Computed values

BaMgAu2Zn in I-4m2 was studied in DFT (PBEsol), where its single-crystal elastic constant C33 equals 79.72 GPa, its single-crystal elastic constant C44 equals 25.83 GPa, its Hill-averaged Poisson ratio equals 0.350, its aggregate compressional wave velocity VP equals 3.084 km/s, its vt (polycrystal) equals 1.481 km/s and its Debye temperature ΘD from the average sound velocity equals 174.0 K.
A (10-10)-oriented film of GaMgPd (approximately 8 Å thick, indexed in the ordered unit cell, with Y on the outermost Ga sites) was studied in HISS, where its theoretical bandgap equals 0.00 eV.
Within hybrid DFT (HSE06), Al3AuRu2 in P4/mmm (remark: doubtful: it includes the strain energy of another functional's geometry) is found to have a formation energy from the elements of -0.81 eV per atom.
Within HSE12s, SrAgAl3Ga3 in P4mm is found to have a theoretical bandgap of 0.00 eV.